Task: estimate the DFT (r2SCAN) result for delafossite YCuO2 [R-3m] (-2.4% biaxial strain in the (10-10) plane).
Answer: energy relative to the unstrained cell 15.68 meV/atom and mean in-plane stress, positive in tension -6.813 GPa